compound & symmetry & system & theory & phonon frequency below which 50% of the heat is carried for a grain size of 100 nm [cm⁻¹] & phonon frequency below which 90% of the heat is carried for a grain size of 100 nm [cm⁻¹] \\
\hline
Ni6O7 (nickel oxide) & P-1, No. 2 & at 300 K & r2SCAN+U & 100 & 207 \\
Ca2NiMnO6 (calcium nickel manganese oxide) & P312, No. 149 & at 300 K & r2SCAN+U & 119 & 288 \\
NaSr3SbO6 & R-3c, No. 167 & at 300 K & r²SCAN & 78 & 208 \\
marcasite-type ruthenium ditelluride & Pnnm, No. 58 & at 600 K & r²SCAN & 94 & 158 \\